DD-r2SCAN gives a zirconium interstitial in monoclinic zirconium(IV) oxide [P2_1/c] (net spin moment: 0 μB for charge 0, 1 μB for charge -1, metastable defect configuration for charge 0) (remark: a lower electronic state was found; such values missed their lab check) a Franck-Condon photoionization energy for electron release from charge -1 of 1.47 eV.
HISS gives a complex of a lanthanum dopant on a hafnium site and a zirconium dopant on a hafnium site in monoclinic hafnium(IV) oxide [P2_1/c] (M_tot = 3 μ_B at q = +2, M_tot = 2 μ_B at q = +1) (remark: the host also self-traps holes; such values missed their lab check) a vertical optical ionization energy, hole to the valence band, initial charge state +2 of 2.24 eV.
DFT (r2SCAN) gives a complex of an arsenic dopant on a silicon site and a carbon dopant on an oxygen site in alpha-quartz silicon(IV) oxide [P3_221] (net spin moment: 0 μB for charge -1, 1 μB for charge -2, metastable defect configuration for charge -1) (remark: it has rearranged away from the named sites; one charge is never the lowest (negative U); the pair isn't bound at some charges; such energies were too low in their lab check) a Franck-Condon photoionization energy for electron release from charge -2 of 2.72 eV and a classical (Franck-Condon) emission energy for radiative hole capture at charge -2 of 3.89 eV.
hybrid DFT (HSE06) predicts that a complex of a magnesium dopant on a zinc site and an oxygen vacancy in zinc monoxide (M_tot = 0 μ_B at q = +2, M_tot = 1 μ_B at q = +1) (remark: one charge is never the lowest (negative U); the pair isn't bound at some charges; such energies were too low in their lab check) has a Franck-Condon photoionization energy for electron release from charge +1 of 1.84 eV and a classical (Franck-Condon) emission energy for radiative hole capture at charge +1 of 0.71 eV.